Calculated properties

* a-MgAl2O4, one N2 molecule, at one cell's bottleneck, in a ring of 3 Al, 2 Mg and 5 O atoms, centred 1.63 Å from the nearest atom of the undisturbed glass, closest contact N to O 2.28 Å: r2SCAN on r2SCAN+rVV10 geometries (remark: not checked against measurements; a learned potential made the glass; bonds of the glass change; a lower path may be missing) permeation barrier (highest point on the lowest-barrier path through the glass, relative to the free gas) 5.09 eV
* OsAl in Pm-3m, no. 221, vacancy-mediated iridium diffusion, on Al's site, paired with a vacancy of Al, rich limits set by the pure elements or spontaneous vacancies, ignoring other compounds: RPBE on r2SCAN geometries (remark: the same calculation in r2SCAN missed its lab check; an upper bound; diffusion in real samples may be far faster) activation energy of diffusion with equilibrium vacancies, Os-rich 5.29 eV, activation energy of diffusion with equilibrium vacancies, Al-rich 6.01 eV
* a free-standing (001) film of 6 cation layers cut from monoclinic (P21/c) HfO2, 2×1 cell, bare, doped with 1 Ca for Hf and 1 O vacancy per 53 Å² cell, dopants in the middle layers: r2SCAN+rVV10 (remark: not checked against measurements; the k-mesh can miss a band edge) ionization energy of the surface with the higher vacuum level 7.41 eV, depth of the valence band maximum below the lower of the two surface vacuum levels 7.13 eV, electron affinity of the surface with the higher vacuum level 3.69 eV, depth of the conduction band minimum below the lower of the two surface vacuum levels 3.41 eV, theoretical electronic band gap (counting any surface states) 3.7 eV
* HfSiO4 (hafnium silicate) in I41/amd, no. 141, Ti_Hf–v_Hf complex, charge 0, atom: O with 1 O at 1.49 Å and 1 Si at 1.70 Å, 1.9 Å from the defect: r2SCAN ΔSCF (remark: such values missed their lab check; less sure, as charge may have moved towards the hole) ΔEB(O 1s) relative to the perfect crystal 1.77 eV, final-state term of the O 1s CLS (referenced to the defect-free bulk) -0.17 eV
* adsorbed Cl atom on Si-terminated tetragonal MoSi2(112) in the presence of preadsorbed F (14.5 atoms nm⁻²), 1.24 nm² cell: r2SCAN+rVV10//rev-vdW-DF2 (remark: the same calculation in rev-vdW-DF2 missed its lab check on clean surfaces; the surface itself rearranges; the layer rearranges into a higher form than its reference, and a lower one may exist; the layer has a lower arrangement that the search missed; may include a further rebuilding of the surface) binding energy to the surface (negative if bound) -3.25 eV, ΔΔE_ads vs. clean surface (positive = weaker binding) 0.62 eV
* WN (tungsten mononitride) in Pm-3m, no. 221, point defect Rh_i: RPBE on r2SCAN geometries (remark: not checked against measurements) solution energy of Rh relative to bulk Rh 2.62 eV
* layered hexagonal (held flat) GaN with Be on 4.17% of the cation sites and Ge on 4.17% of the cation sites, stress-free, one quasi-random Ga44Be2Ge2N48 cell: HSE06 on r2SCAN+rVV10 geometries (remark: not checked against measurements) ΔEv relative to wurtzite (anion alignment) 0.45 eV, conduction-band offset relative to the wurtzite phase, aligned at the anions -0.06 eV
* cleavage of the Si–N bond by aqueous H2PO4⁻ in the Si(CH2SiH3)(OH)2-NHSiH3 cluster model of SiCN, 3 further explicit waters, etchant at 1 mol/L, associative path: ωB97M-V/SMD//B3LYP-D4 (remark: this method missed its lab check) ΔEel(separated reactants → reactant complex) -50.5 kJ mol⁻¹, Eel(TS1, Si-O formation) − Eel(separated reactants) -2.7 kJ mol⁻¹, adduct-intermediate electronic energy measured from the reactants at infinite separation -64.5 kJ mol⁻¹, ΔE_elec of the Si–N bond-breaking transition state TS2 vs. separated reactants -59.1 kJ mol⁻¹, E_elec(PC) rel. to isolated reactants -94.4 kJ mol⁻¹
* β-gallium oxide, Li_Ga–Si_Ga complex, charge +1, at a 4-fold site of Ga, C1 symmetry: PBEsol at r2SCAN's lattice ⟨d(Si–O)⟩ over 2 O neighbors of the defect Si 1.642 Å
* zinc-blende InP in F-43m, O on P's site next to O on P's site, charge +1, spin 1/2, about Cs symmetry, nucleus: O with 4 In at 2.27 to 2.43 Å, part of the defect, 2.43 Å from the atom with the most spin: PBEsol on HSE06 geometries (remark: this charge is never the stable one) ¹⁷O hyperfine coupling (Axx + Ayy + Azz)/3 -101 MHz, uniaxial hyperfine constant b of the oxygen-17 nucleus (A∥ = a + 2b) -7.76 MHz, CQ(¹⁷O) 1.32 MHz, spin density integrated over the atom's Voronoi cell 0.082 electrons
* fluorite CeO2, Pb on Ce's site, with the pure elements as reservoirs: hybrid DFT (HSE06) (remark: not converged with the cell's size; a hybrid suits this metal reservoir poorly; not checked against measurements) E_form at the VBM (q = +4) 5.96 eV
* Al7BN8 in Cm, no. 8, point defect Ru_i, an ordered alloy, with the pure elements as reservoirs: r2SCAN with HSE06 band edges (remark: a lower state may be missing; not checked against measurements) defect formation energy at mid-gap 4.79 eV, defect charge state q (EF at midgap) 0.00 e
* otherwise H-saturated Si(110) surface, those unreacted Si-H bonds that were held in place (8 per cell) around the step Ga(CH3)3(g) → Ga(CH3)2* + CH3* (at two bonded surface atoms (bare Si and bare Si)), 1.3 nm² cell: finite-field PBEsol (remark: not checked against measurements; each bond is taken as a local mode) summed IR stretch intensity (before the step, E ⊥ surface) 61 km/mol
* bare W(110) surface, surface W atom (bonded to H and 10 W, and to C of the adsorbate; level with the adsorbate-free surface's top heavy atom; one of 2 alike) beside the adsorbed product of the step InMe3 → InMe2* + Me*, coverage 0.88 per nm²: r2SCAN on r2SCAN+rVV10 geometries (remark: the product may have lower forms) net Bader charge of the tungsten atom in the ground state 0.12 e, atoms-in-molecules (AIM) charge on W with the core vacancy present and its charge counted -0.45 e
* ferroelectric LiTaO3 in R3c, Ga on Ta's site: DFT (r2SCAN) number of unpaired electrons per defect of charge +2 0.0
* the aqueous half-reaction [GeF3(OH)2]⁻ + 2 H⁺ + 2 e⁻ ⇌ [GeF3]⁻ + 2 H2O: DLPNO-CCSD(T)/CBS//B3LYP-D4 plus ωB97M-V/SMD solvation with no outer waters (remark: the same calculation in ωB97M-V/SMD missed its lab check; the method's mean absolute error on like measurements is 0.29 V) standard electrode potential relative to the standard hydrogen electrode (SHE) -0.01 V
* the reaction Pt(PF3)2* → Pt(PF3)* + PF3* on Si-terminated PtSi(011) (axes b < a < c) precovered with 10.1 Si per nm², 1.58 nm² cell: harmonic transition-state theory on rev-vdW-DF2 (remark: this method missed its lab check on clean surfaces' barriers) log₁₀ of the forward rate constant kf (s⁻¹) at 200 °C 8.4, log₁₀ of the forward rate constant kf (s⁻¹) at 300 °C 9.3, log₁₀ of the forward rate constant kf (s⁻¹) at 400 °C 9.9, 300 °C reverse rate constant per site at unit coverages, log10(k/s⁻¹) 9.8
* the reaction Al(CH3)2Cl* → Al(CH3)2* + Cl* on Al-terminated RuAl(100) precovered with 1.9 PF3 per nm², 1.07 nm² cell: optB88-vdW//rev-vdW-DF2 (remark: the same calculation in rev-vdW-DF2 missed its lab check on clean surfaces' barriers) Ea,app (from the gas-phase reactant) -1.58 eV, ΔETS relative to the clean surface (gas-phase reference for both) -0.31 eV
* TiSi2 in Fddd, randomly placed Sn atoms on Si sites, 11.9 per 100 lattice sites, or 18% of the Si sites: r2SCAN on PBEsol geometries g(EF), electronic density of states per atom at the Fermi level 0.36 states/(eV atom)
* GaSb (gallium antimonide) in F-43m, no. 216, in shear on (111) along [-1-12], other stresses relaxed: DFT (r2SCAN) (remark: not checked against measurements) γ_eng at τ_peak 26.8 %
* bilayer of SnSSe (S-Sn-Se from the bottom) on SnSSe (Se-Sn-S from the bottom) with its upper layer shifted 7/12 of the cell's long diagonal from AcB BaC stacking, sites lettered from the bottom, anions in capitals, AcB CbA is at 1/3: r2SCAN+rVV10 (remark: not checked against measurements) relative energy with respect to AcB CbA stacking -0.78 meV per unit cell, vertical distance between the nearest atomic planes of adjacent layers 3.070 Å
* bare α-Al2O3(1-102), ordered monolayer of the alcohol C4H10O (R-OH → RO* + H*, R = butyl, H* on a surface anion): rev-vdW-DF2 (remark: not checked against measurements; a small difference, which magnifies errors; at one density or more, protons moved, so the layer isn't quite the equation's product) ΔE_rxn per additional molecule for a coverage change from 2.74 to 4.11 nm⁻² (exothermic if negative) -2.0 eV
* amorphous 1:2:1 indium-gallium-zinc oxide, O atom (bonded to 1 In and 2 Ga at 1.85 to 2.35 Å), defect-free, quenched sample 5: DFT (r2SCAN) (remark: such values missed their lab check; a learned potential made the glass) ¹⁷O quadrupole coupling constant (C_Q) 5.94 MHz, electric-field-gradient (EFG) asymmetry η 0.59
* bare Ir(111) surface, O atom (in C4H10AlO; bonded to C and Al, and to Ir of the surface) of the adsorbed product of the step AlMe2(OiPr) → AlMe(OiPr)* + Me*, coverage 0.98 per nm²: r2SCAN+rVV10 (remark: the product may have lower forms) O-C bond distance 1.44 Å, O-Al bond distance 1.80 Å, O–Ir bond length to the surface 2.13 Å, height z (z = 0 at the top heavy atom of the adsorbate-free surface) 2.2 Å
* ZrCl4* → ZrCl3* + Cl* on the Al-terminated D0₂₃ ZrAl3(110) surface: rev-vdW-DF2 (remark: this method missed its lab check) activation energy from the adsorbed reactant 0.97 eV, Ea,app (from the gas-phase reactant) -1.46 eV
* SiH3CH3* → SiH2CH3* + H*, Co/Si-terminated CoSi(100), 0.6 iPr-dad nm⁻² precoverage, 1.56 nm² cell, iPr-dad: 1,4-diisopropyl-1,4-diazabutadiene: harmonic transition-state theory on r2SCAN+rVV10//rev-vdW-DF2 (remark: the same calculation in rev-vdW-DF2 missed its lab check on clean surfaces' barriers; the slab's lower magnetic state isn't used) log10 of the unblocked reaction probability per gas-surface encounter at 300 °C (no blocking by the layer) 0.0
* amorphous indium-zinc oxide (1:5 In:Zn), Zn atom (bonded to 4 O; to 3 O without the defect; 3.40 Å from the defect) at interstitial H (charge -1; as H on metal; nearest metals Zn at 1.7 Å, Zn at 1.7 Å, Zn at 1.7 Å, Zn at 3.3 Å and Zn at 3.4 Å): DFT (r2SCAN) (remark: not checked against measurements; a learned potential made the glass; usually not the lowest form at this charge; without the cell's charged background, about 0.2 eV higher per unit of positive charge; with the core hole its sign may differ) Zn 1s XPS binding energy shift (initial-state approximation) referenced to the mean of all Zn sites in the defect-free film -0.07 eV, Zn 1s BE shift (initial state only, same atom, defective minus pristine) -0.96 eV
* RuSi in Pm-3m, In migration by the vacancy mechanism, on Si's site, paired with a vacancy of Si: DFT (r2SCAN) QTAIM charge of In in the ground-state configuration 0.71 e, μ(In) in the lowest-energy state 0 μ_B, ground-state relaxation volume 2.2 Å^3, d_min(In-Ru) in the lowest-energy configuration 2.60 Å, d_min(In-Si) in the lowest-energy configuration 2.93 Å
* cuprite cuprous oxide, point defect P_i, in the lowest form on its migration path: DD-r2SCAN (remark: a rival form or path lies close; not checked against measurements) minimum principal component of the elastic dipole tensor, charge state +1, Fermi level at the valence band maximum (positive for expansion) 10.2 eV, intermediate principal double-force moment of the defect (elastic dipole, positive = expansive), charge +1, Fermi level at the top of the valence band 11.3 eV, highest elastic dipole principal value for the defect with charge +1, Fermi level at the top of the valence band (expansion positive) 11.5 eV
* amorphous 3:1:1 indium-gallium-zinc oxide, O atom (bonded to 4 In; 2.95 Å from the defect) at an O vacancy (charge +2; the missing O was bonded to 2 In, 1 Ga and 1 Zn; nearest metals Zn at 2.3 Å, In at 2.5 Å, In at 2.7 Å, Ga at 2.9 Å and In at 3.1 Å): HSE06 on r2SCAN geometries (remark: such values missed their lab check; a learned potential made the glass) ¹⁷O quadrupole coupling constant (C_Q) 1.86 MHz
* amorphous gallium-zinc oxide (1:1 Ga:Zn), O atom (bonded to 2 Ga and 2 Zn; to 1 Ga and 2 Zn without the defect; 2.59 Å from the defect) at interstitial H (charge -1; as H on metal; nearest metals Zn at 1.6 Å, Zn at 1.8 Å, Ga at 3.1 Å, Ga at 3.2 Å and Zn at 3.3 Å): LAK on r2SCAN geometries (remark: such values missed their lab check; a learned potential made the glass; usually not the lowest form at this charge) ¹⁷O quadrupole coupling constant (C_Q) -2.70 MHz
* polar orthorhombic (Pca21) HfO2 with In on 6.25% of the cation sites and compensating vacancies on 1.56% of the O sites, clamped to the polar phase's (111) plane at 0% biaxial strain, in its own lowest orientation, one quasi-random Hf30In2O63 cell: r2SCAN+rVV10 (remark: not checked against measurements) shortest cell edge in the pseudocubic setting 5.028 Å, middle pseudocubic lattice parameter 5.059 Å, length of the longest pseudocubic cell edge 5.239 Å